Simulation summary

1. Zr2Pt2GaAl (P-6m2): PBEsol electronic DOS in a window of about ±0.4 eV centered on the Fermi energy 0.613 states/eV per atom
2. LaBiRu2O6 (R3), V_O^{×} (5-fold site), 30-atom cell: LDA (remark: doubtful: the average over energy may be far from the value at the Fermi level itself, and can even change the other way) electronic DOS in a window of about ±0.4 eV centered on the Fermi energy 0.675 states/eV per atom
3. Hf4PdCu (Cmmm), Pd_Cu^{×}, 36-atom cell: r2SCAN+D3(BJ)-ATM electronic DOS in a window of about ±0.4 eV centered on the Fermi energy 0.599 states/eV per atom
4. Ba2Pt3AgSn4 (P-4m2): HSE06 electronic DOS in a window of about ±0.4 eV centered on the Fermi energy 0.415 states/eV per atom
5. Pd3Ag2Sn (C2/m): LDA electronic DOS in a window of about ±0.4 eV centered on the Fermi energy 0.302 states/eV per atom
6. Sn3Ge4 (R-3m): N12 electronic DOS in a window of about ±0.4 eV centered on the Fermi energy 0.070 states/eV per atom
7. MgRhCo2C (Pmmm), Al substituting for Mg, 1 in 6: r²SCAN electronic DOS in a window of about ±0.4 eV centered on the Fermi energy 0.508 states/eV per atom, degree of spin polarisation around EF -8.17 %, total spin magnetic moment of the cell 13.16 μB, maximum spin magnetic moment on a single atom 1.355 μB
8. ZrTiTe4 (P2/m), Sc_Ti, 1 in 4: LDA electronic DOS in a window of about ±0.4 eV centered on the Fermi energy 0.377 states/eV per atom
9. Mo6SnSe8 (R-3), V_Se^{×} (3-fold site), 30-atom cell: PBEsol electronic DOS in a window of about ±0.4 eV centered on the Fermi energy 0.518 states/eV per atom
10. CaNi4Ga8 (C2/m), Cd_Ga (site 3 of 4), 1 in 16: HISS electronic DOS in a window of about ±0.4 eV centered on the Fermi energy 0.257 states/eV per atom
11. TaRuPd2 (P4/mmm): optPBE-vdW electronic DOS in a window of about ±0.4 eV centered on the Fermi energy 0.652 states/eV per atom
12. ZrTi3Fe4 (P4/mmm): OFR2 (remark: doubtful) electronic DOS in a window of about ±0.4 eV centered on the Fermi energy 0.530 states/eV per atom